Compound	Case	Functional	Remark	Result
amorphous Hf2Si2O5N2	one He atom, at one cell's bottleneck, in a ring of 2 Hf, 2 Si, 2 N and 2 O atoms, centred 1.84 Å from the nearest atom of the undisturbed glass, closest contact He to O 2.06 Å, at the transition state	r2SCAN+rVV10	a learned potential made the glass	Bader effective charge of helium -0.06 e; maximum host-atom displacement 0.26 Å; strain energy stored in the glass 0.31 eV
reaction Ir(EtCp)(chd)* → Ir(cyclo[CH2CHCHCHCHCH])(EtCp)* + H* on Ir(211) precovered with 7.7 CO per nm²	1.82 nm² cell, chd: 1,3-cyclohexadiene	r2SCAN+rVV10//rev-vdW-DF2	the same calculation in rev-vdW-DF2 missed its lab check on clean surfaces' barriers; the clean surface's value is doubtful	transition-state destabilisation relative to the clean surface, both energies referenced to the gas (positive = less stable) 2.80 eV
non-crystalline Ga-Zn oxide of metal composition Ga:Zn = 1:5	O atom (bonded to 4 Zn; 3.77 Å from the defect) at interstitial H (charge -1; as a hydroxyl; nearest metals Zn at 2.4 Å, Ga at 2.4 Å, Zn at 2.5 Å, Zn at 2.7 Å and Zn at 2.7 Å)	HSE06 on r2SCAN geometries	such values missed their lab check; a learned potential made the glass; metals trap two of the electrons, and in HSE06 such forms are almost never as stable as charge +1; includes a lasting rearrangement of the glass	¹⁷O NMR quadrupolar coupling parameter C_Q 2.32 MHz
dissociation of adsorbed CHCCHCC into adsorbed CHCCCC and H on the Al/Ru-terminated RuAl(110) surface	-	optB88-vdW//rev-vdW-DF2	the same calculation in rev-vdW-DF2 missed its lab check	ETS − EIS, with the adsorbed reactant as initial state 1.51 eV